{"compound": "(100)-oriented tetrapalladium sulfide surface", "space_group": "P-42_1c", "system": "5.2 Å thin film", "method": "vdW-DF-cx", "remark": "doubtful: it includes the strain energy of another functional's geometry", "specific surface energy [J/m2]": 1.46}
{"compound": "(11-20)-oriented manganese bismuth surface", "space_group": "P6_3/mmc", "system": "4.3 Å thin film", "method": "DFT-LDA", "remark": "doubtful: it includes the strain energy of another functional's geometry", "specific surface energy [J/m2]": 0.80}
{"compound": "(100)-oriented alpha-cristobalite silica surface", "space_group": "P4_12_12", "system": "10.1 Å thin film", "experiment": "SiO2 (amorphous): mean surface energy 0.27 J/m² (surface enthalpy)", "method": "DFT (PBE)", "remark": "doubtful: it includes the strain energy of another functional's geometry", "specific surface energy [J/m2]": 1.90}
{"compound": "Cs", "space_group": "Fm-3m", "system": "(110) surface, 16.1 Å film", "method": "PBE+D3(BJ)", "remark": "doubtful: it includes the strain energy of another functional's geometry", "specific surface energy [J/m2]": 0.09}
{"compound": "(100)-oriented Al4 Sr1 surface", "space_group": "I4/mmm", "system": "6.6 Å thin film", "method": "DFT (PBE)", "remark": "doubtful: it includes the strain energy of another functional's geometry", "specific surface energy [J/m2]": 0.90}
{"compound": "(001)-oriented tetragonal scheelite bismuth vanadate surface", "system": "5.8 Å thin film", "method": "PBE+U", "specific surface energy [J/m2]": 0.40}
{"compound": "(11-20)-oriented ordered In0.8Ga0.2As surface", "space_group": "R3m", "system": "6.4 Å thin film", "method": "SevenNet-l3i5 (machine-learned potential)", "specific surface energy [J/m2]": 0.44}
{"compound": "(100)-oriented Bi1 Ga1 Ni2 surface", "space_group": "Pmn2_1", "system": "6.1 Å thin film", "method": "DFT (PBE)", "specific surface energy [J/m2]": 0.93}
{"compound": "(11-20)-oriented ruthenium surface", "system": "5.4 Å thin film", "method": "DFT (PBE)", "specific surface energy [J/m2]": 3.32}
{"compound": "(100)-oriented N2 Ta1 V1 surface", "space_group": "Imm2", "system": "5.8 Å thin film", "method": "DFT (PBEsol)", "remark": "doubtful: it includes the strain energy of another functional's geometry", "specific surface energy [J/m2]": 3.50}
{"compound": "RhGe", "space_group": "Pnma", "system": "(100) surface, 8.5 Å film", "method": "DFT (PBE)", "remark": "doubtful: it includes the strain energy of another functional's geometry", "specific surface energy [J/m2]": 1.92}
{"compound": "(11-20)-oriented Al1 N3 Sc1 Y1 surface", "space_group": "P3m1", "system": "8.0 Å thin film", "method": "DFT-LDA", "remark": "doubtful: it includes the strain energy of another functional's geometry", "specific surface energy [J/m2]": 2.49}
{"compound": "TaNbC", "space_group": "P3m1", "system": "(11-20) surface, 7.8 Å film", "method": "DFT (PBEsol)", "specific surface energy [J/m2]": 3.54}
{"compound": "(100)-oriented Cu2 Pd5 surface", "space_group": "C2/m", "system": "16.4 Å thin film", "method": "DFT (PBEsol)", "remark": "doubtful: it includes the strain energy of another functional's geometry", "specific surface energy [J/m2]": 1.86}
{"compound": "(100)-oriented Al2 As3 Ga1 surface", "space_group": "I-4m2", "system": "8.0 Å thin film", "method": "DFT (PBEsol)", "specific surface energy [J/m2]": 0.76}
{"compound": "(11-20)-oriented anti-CdCl2-type cesium oxide surface", "system": "4.1 Å thin film", "method": "DFT (PBE)", "remark": "doubtful: it includes the strain energy of another functional's geometry", "specific surface energy [J/m2]": 0.08}
{"compound": "(0001)-oriented β-tin nitride surface", "system": "3.4 Å thin film", "method": "PET-OMAD-S (machine-learned potential)", "specific surface energy [J/m2]": 0.89}
{"compound": "(10-10)-oriented C14 Laves phase CaLi2 surface", "space_group": "P6_3/mmc", "system": "10.6 Å thin film", "method": "r2SCAN meta-GGA", "specific surface energy [J/m2]": 0.53}
{"compound": "(110)-oriented Mn1 V1 surface", "space_group": "Pm-3m", "system": "8.0 Å thin film", "method": "DFT (PBE)", "remark": "doubtful: it includes the strain energy of another functional's geometry", "specific surface energy [J/m2]": 3.30}
{"compound": "CaSb2", "space_group": "P21/m", "system": "(010) surface, 4.3 Å film", "method": "WC", "remark": "doubtful", "specific surface energy [J/m2]": 0.63}
{"compound": "(11-20)-oriented Pd1 Pt1 Sb1 Sn1 surface", "space_group": "P3m1", "system": "8.2 Å thin film", "method": "DFT (PBEsol)", "specific surface energy [J/m2]": 1.08}
{"compound": "(100)-oriented Ir1 Sb1 Te1 surface", "space_group": "Pca2_1", "system": "9.6 Å thin film", "method": "PET-OMAD-S+D3(BJ) (machine-learned potential)", "specific surface energy [J/m2]": 1.69}
{"compound": "(100)-oriented As1 Ba1 Cd1 F1 surface", "space_group": "P4/nmm", "system": "4.4 Å thin film", "method": "PET-MAD-S 1.6 (machine-learned potential)", "specific surface energy [J/m2]": 0.63}
{"compound": "(100)-oriented Ge2 Ni2 Sr1 surface", "space_group": "I4/mmm", "system": "12.4 Å thin film", "method": "DFT (PBE)", "specific surface energy [J/m2]": 1.18}